First-principles data

Task: estimate the DFT (r2SCAN) result for La2Bi2O7 [#227].
Answer: spectral width of the transparent region above the lowest plasmon frequency 1.41 eV, spectral width of the hyperbolic region 0.00 eV, C* 12, perceptual lightness L* 51, a* value -12 and CIE 1976 colour parameter b* 3

Q: What does r²SCAN+rVV10 give for MnNi6As [#123]?
A: The intermediate-to-maximum principal plasma frequency ratio is 0.97, the solar absorptance of a flat surface is 36 %, the T_vis (daylight, 10 nm thick film) is 17 %, the localised surface plasmon Q factor (−ε_1/ε_2) for 1550 nm light is 0.00, the reflectance at 1550 nm is 66 % and the reflectivity difference ΔR between polarisations at λ = 1550 nm is 4 points.

Q: What does hybrid DFT (HSE06) give for K2PdBi2 [#63]?
A: The theoretical E_gap is 0.68 eV.

Task: estimate the DFT (r2SCAN) result for Li2NiIn [#216].
Answer: spectral width of the transparent region above the lowest plasmon frequency 0.00 eV, spectral width of the hyperbolic region 0.00 eV, C* 5, perceptual lightness L* 80, a* value 4 and CIE 1976 colour parameter b* -3

Task: estimate the r²SCAN, for the best-conducting or the mean polarisation result for La3SnTe2 [#15].
Answer: ħω_p of the lowest plasmon (most conductive polarisation or polarisation average) 0.87 eV

Q: What does DFT (r2SCAN) give for TlPrTe2 [#166] (remark: 4f moments left out)?
A: The total magnetic moment per atom is 0.00 μB/atom.

Task: estimate the full matrix elements in PBEsol, on HSE06's bands result for Hg2CdZnS4 [#121].
Answer: mobility of electrons from a full-matrix-element calculation 720 cm²/Vs

Q: What does DFT (r2SCAN) give for the (102) surface of Cu3SbTe4 [I-42m]?
A: The surface energy γ is 0.28 J/m^2.

Q: What does isotropic Eliashberg theory in r²SCAN give for HoPdZn [#189]?
A: The r2SCAN-based isotropic Migdal–Eliashberg critical temperature corrected for spin-orbit interaction where applicable is 2.2 K.

Task: estimate the r²SCAN, Reuss's bound at 300 K result for MoRu3 [#187].
Answer: bulk modulus in the Reuss approximation at room temperature from the r2SCAN meta-GGA 303.8 GPa

Q: What does DFT (r2SCAN) give for Y8Si11 [#44]?
A: The theoretical E_gap is 0.00 eV.

Task: estimate the r²SCAN+rVV10 result for Mg3Te2Se [Cc].
Answer: theoretical E_gap 2.92 eV

Q: What does r²SCAN, with independent particles give for La2NI [#194]?
A: The 365 nm k value of the film is 0.68 and the n_film(365 nm) is 2.54.

Q: What does DFT (r2SCAN) give for CaGe4O9 [#5]?
A: The largest principal value of the r2SCAN BTE lattice thermal conductivity tensor at room temperature is 7.68 W m-1 K-1.

Task: estimate the DFT (r2SCAN) result for Ni6Al2B [#225].
Answer: absolute ratio of negative- to positive-Grüneisen mode contributions to thermal expansion at room temperature, calculated with r²SCAN 0.00 %, fully quasi-harmonic mean linear thermal expansivity at room temperature computed with r2SCAN 10.4 10⁻⁶/K and high-temperature α_V·B_T (r2SCAN estimate) 6.83 MPa/K

Task: estimate the DFT (r2SCAN) result for defect chalcopyrite CdIn2Te4 [I-4].
Answer: ε_inf 8.21, lowest optical phonon frequency at Γ 47 cm-1, ω_max(Γ) with LO–TO splitting 181 cm-1 and maximum eigenvalue of the total (electronic + ionic) static dielectric tensor 11.7

Q: What does rev-vdW-DF2 give for Ho2Hg [Pnma]?
A: The formation enthalpy is -0.41 eV/atom.

Q: What does DFT (r2SCAN) give for WRu3 [P63/mmc]?
A: The formation enthalpy is -0.05 eV/atom.

Task: estimate the DFT (PBEsol) result for MgZnS2 [#115] (temperature: 300).
Answer: c-axis lattice thermal conductivity at room temperature (BTE, PBEsol) 14.95 W m-1 K-1

Task: estimate the hybrid DFT (HSE06) result for Li3LuBr6 [#5].
Answer: theoretical E_gap 5.81 eV

Task: estimate the DFT (r2SCAN) result for LaAuIn2 [#139].
Answer: average volume per atom 25.6 Å^3/atom

Q: What does DFT (r2SCAN) give for ErHPo(20-21) [#187] (remark: may be polar)?
A: The surface energy γ is 0.74 J/m^2.

Q: What does AMSET without the carriers' screening of phonons (r²SCAN's bands fitted to HSE06's, with spin-orbit coupling) give for Al4SnSb2Se [#121]?
A: The μ_p at 600 K from AMSET is 43 cm²/Vs, the (S²σ)_max for hole doping (AMSET, T = 600 K) is 35.9 μW/(cm K²), the S (AMSET, p = 10¹⁹ cm⁻³, T = 600 K) is 435 uV/K, the maximum p-type thermoelectric figure of merit at 600 K (assumed κ_L) is 0.97, the AMSET hole mobility along the second-best axis at 600 K is 40 cm²/Vs and the polar optical phonon scattering rate of holes in the pure crystal at 600 K is 47.0 per ps.

Q: What does DFT (r2SCAN) give for FeRh3Al4 [#123] (remark: the magnetic order is undecided)?
A: The maximum local moment m_max is 1.98 Bohr magnetons, the volume magnetization μ_0M is 0.06 T, the magnitude of the spin polarisation P at the Fermi energy is 2 % and the FM stabilisation energy against the most favourable competing order is -7 meV per magnetic atom.